First-principles data

Task: estimate the PBEsol result for NbW4 (Fmmm) (uniaxial strain ε = -1% along [010]).
Answer: volume 15.9 A^3/atom

Q: What does PET-OMAD-S+D3(BJ) (machine-learned potential) give for TiSi2O6 (C222) (at 4 gigapascals)?
A: The volume is 15.0 A^3/atom.